Simulation summary

compound  system  method  remark  surface stress f along the 5.69 Å cell axis (f > 0 for tension) [N/m]  surface stress σ$_s$ perpendicular to the 5.69 Å cell vector (negative if compressive) [N/m]  magnitude of the surface stress f$_{xy}$ (x along the 5.69 Å cell edge) [N/m]
unsupported (101) nanosheet comprising 8 cationic layers of orthorhombic Pbcn-Hf$_{0.5}$Zr$_{0.5}$O$_2$  indexed on a 4.9 × 5.7 × 5.2 Å cell, Hf and Zr in alternate planes, with 3 H2O taken up on each face per 41 Å² cell  r²SCAN+rVV10  not checked against measurements  0.58  0.30  0.36